Simulation summary

Within transition-state theory on r²SCAN+rVV10, the etch step (*Si)(*SiH)SiF2 → the surface without it + SiF2(g) (SiF2 leaving; once the site has reacted with 1 HF) on H-terminated Si(110) (one H per surface Si atom) (cell area 1.25 nm²) (remark: this method missed its lab check on barriers) is found to have a base-10 logarithm of the rate constant k (s⁻¹) for crossing the activation barrier at 25 °C of -22.6, a base-10 logarithm of the rate constant k (s⁻¹) for crossing the activation barrier at 250 °C of -6.9 and a base-10 logarithm of the rate constant k (s⁻¹) for crossing the activation barrier at 600 °C of 1.4.
Within transition-state theory on ωB97M-V//r²SCAN+rVV10 with a CCSD(T) cluster correction, the reaction O-SiH(NMe2)2* + H2O → O-SiH(NMe2)(OH)* + HNMe2 (co-reactant's ligand exchange; following O-H* + SiH(NMe2)3 → O-SiH(NMe2)2* + HNMe2; the grafted Si is bonded to one O of the surface) on α-cristobalite SiO2(101) with 4.9 single silanols per nm² (1.63 nm² cell) (remark: r2SCAN+rVV10 missed its lab check on barriers; a higher saddle may lie on the way) is found to have a log10[k(300 °C)/s⁻¹], starting from the adsorbed state of 3.9 and a log10[k(400 °C)/s⁻¹], starting from the adsorbed state of 5.1.
The reaction SiH3CH3(g) → SiH2CH3* + H* (dissociative adsorption; SiH2CH3 goes to the Ge atom and H to the Si atom) at the two atoms of one dimer (bare Si and bare Ge) on hydrogen-passivated (2×1) reconstruction of the silicon (001) surface, outside the reaction site (2.36 nm² supercell) was studied in transition-state theory on r²SCAN+rVV10 (remark: this method missed its lab check on barriers), where its log10[k(800 °C)/s⁻¹], starting from the adsorbed state equals 10.5 and its log10[k(1000 °C)/s⁻¹], starting from the adsorbed state equals 10.7.